Computed values

(0001)-oriented GaN with OH (θ = 0.75) and H2O (θ = 0.25) on separate top Ga atoms, after F-for-OH substitution at an areal density of 8.6 × 10¹⁴ cm⁻², 1.05 nm² supercell | r2SCAN+rVV10 (remark: from a provisional projection; the polar slab has an unscreened field; the starting surface has a lower form) | initial-state average ICOHP of the back bonds to N left unbroken, for surface Ga that gains 1 added F neighbours -5.71 eV | mean ICOHP of the intact Ga–N back bonds after modification, for surface Ga bonded to 1 added F -5.65 eV
gas-phase dissociative ionization e⁻ + GeF4(py) → GeF4⁺ + pyridine + 2 e⁻, py: pyridine | B2GP-PLYP-D3(BJ)//ωB97X-D3(BJ) (remark: not checked against measurements) | thermodynamic energy threshold E_thr at 0 K 15.75 eV